Computed values

At the r2SCAN+rVV10 on rescaled r2SCAN geometries level, an I interstitial (I_i) in Ir in Fm-3m (at 1 bar I2, assuming no compound formation) (remark: not checked against measurements; the small cell strains the interstitial, raising its energy) shows a log₁₀ c_eq (dissolved I atoms per host atom, T = 100 °C) of -178.0, a log₁₀ c_eq (dissolved I atoms per host atom, T = 400 °C) of -101.2 and a log₁₀ c_eq (dissolved I atoms per host atom, T = 800 °C) of -65.5.